Simulation summary

With TPSS, we obtain for neutral helium in an interstitial position in Si6Ge5C (space group Cm) (36-atom supercell, referenced to the pure elements) (remark: doubtful: it includes the strain energy of another functional's geometry) a defect formation energy of 1.22 eV. With MACE-MPA-0 (machine-learned potential), we obtain for a neutral Ge-on-Se antisite in a sheet of GeSb2SeTe3 (28-atom cell, from the pure elements) a defect formation energy of 1.35 eV. With PET-MAD-S 1.6 (machine-learned potential), we obtain for neutral fluorine in an interstitial position in Si4C3Ge (space group P-4m2) (32-atom supercell, referenced to the pure elements) a defect formation energy of -1.19 eV. Calculations on a neutral vacant sulfur site in GeS2 (space group I-42d) (24-atom simulation cell, Ge-rich chemical potentials) with PBE+D3(BJ) (remark: doubtful: it relaxed to a cell whose proportions differ from the given one's by over 8%) yield a defect formation energy of 0.98 eV. With PET-OMAD-S (machine-learned potential), we obtain for neutral carbon in an interstitial position in IrAl (space group P3m1) (-3% biaxial (0001) strain, 32-atom supercell, Al-rich conditions) a defect formation energy of 1.50 eV. With revPBE, we obtain for a neutral vacant silicon site (next to 2 C) in Si3CGe2 (space group Cm) (30-atom supercell, referenced to the pure elements) (remark: doubtful: it includes the strain energy of another functional's geometry) a defect formation energy of 1.59 eV. Calculations on neutral fluorine in an interstitial position in ordered Sc0.875In0.125N (space group Cmmm) (32-atom supercell, referenced to the pure elements) with SevenNet-0+D3(BJ) (machine-learned potential) yield a defect formation energy of -0.25 eV. With MACE-MPA-0 (machine-learned potential), we obtain for a neutral Si vacancy in Ca3SiO (space group Imma) (30-atom cell, from the pure elements) a defect formation energy of 3.06 eV. Calculations on a neutral vacant carbon site (site 5 of 5) in Zr3WTiC5 (space group R3m) (30-atom supercell, referenced to the pure elements) with SevenNet-0 (machine-learned potential) yield a defect formation energy of 0.36 eV. Calculations on a neutral vacant potassium site (site 2 of 2) in K4PtGeF12 (space group P-3m1) (36-atom supercell, referenced to the pure elements) with DFT-PBEsol yield a defect formation energy of 5.52 eV. With DFT-r2SCAN, we obtain for a neutral phosphorus-on-arsenic antisite (site 1 of 5) in In6PAs5 (space group P1) (24-atom supercell, referenced to the pure elements) a defect formation energy of 0.08 eV. With DFT-PBE, we obtain for a neutral Mg vacancy (site 1 of 3) in Mg6CdZnO8 (space group P4/mmm) (32-atom cell, from the pure elements) a defect formation energy of 6.97 eV.